Simulation summary

Crystal	Space group	Method	Lowest optical phonon at the zone centre (negative if imaginary) [cm⁻¹]
SrCa3Ag6Ge2	R3m	r²SCAN	26.87